Formula	System	Theory	Remark	Result
α-cristobalite SiO2(101) with 4.9 single silanols per nm²	etch step (*NH)2(*O)SiF + HF(g) + NH3(g) → (*NH)(*O)SiF2···*NH2 + NH3(g) (HF adding across the Si-N back bond, with NH3 as the proton's relay; NH in place of two of the site's O neighbours), 1.63 nm² cell	HSE06-D3(BJ)//r2SCAN+rVV10	not checked against measurements; a proton is already shared or passed in the adsorbed state	total co-adsorption energy of the two molecules in the initial state, negative for binding -1.42 eV
β-Si$_{3}$N$_{4}$(0001) with surface Si-H and NH densities of 6.0 and 6.0 nm⁻²	etch step (*N)2(*NH)SiH + HF(g) + HF(g) → (*N)(*NH)SiHF + *NH + HF(g) (HF breaking the Si-N back bond (to *N), with a second HF as the proton's relay), in-plane cell area of 1.50 nm²	HSE06-D3(BJ)//r2SCAN+rVV10 with a ωB97M-V cluster correction	not checked against measurements	energy change on co-adsorbing the two unreacted molecules (negative means bound) -0.90 eV; reaction energy from separated reactants to separated products 0.01 eV; reaction energy from separated reactants to adsorbed products -0.35 eV